First-principles data

| Formula | Space group | Case | Theory | Result |
|---|---|---|---|---|
| Ba2HgSOBr2 | Cm | - | HSE | highest Γ-point phonon frequency of the simulation cell 544.7 1/cm |
| orthorhombic Be4SO3 | Amm2 | - | HSE | highest Γ-point phonon frequency of the simulation cell 921.0 1/cm; energy relative to the composition-weighted average of BeO and BeS in their P42/mnm forms 260.8 meV per atom |
| triclinic ordered In1.5Ga0.5SSe2 | P1 | - | HSE | highest Γ-point phonon frequency of the simulation cell 380.5 1/cm; energy relative to the composition-weighted average of Ga2SSe2 and In2SSe2 in their Imm2 forms 2.535 meV per atom |
| orthorhombic ordered HgTe0.5Se0.5 | Pmn2_1 | - | rVV10 | highest Γ-point phonon frequency of the simulation cell 157.5 1/cm; energy relative to the composition-weighted average of HgSe and HgTe in their Pnma forms 8.188 meV per atom |
| tetragonal Mn4Fe | I4/m | at 4 GPa | PET-OMat-S (machine-learned potential) | highest Γ-point phonon frequency of the simulation cell 287.2 1/cm |
| orthorhombic CaCs2ICl3 | Immm | - | r²SCAN | highest Γ-point phonon frequency of the simulation cell 255.8 1/cm |
| CsKAu2Se2 | Amm2 | - | r²SCAN | highest Γ-point phonon frequency of the simulation cell 230.2 1/cm |
| rhombohedral FeCo | R-3m | - | SevenNet-0 (machine-learned potential) | highest Γ-point phonon frequency of the simulation cell 219.4 1/cm |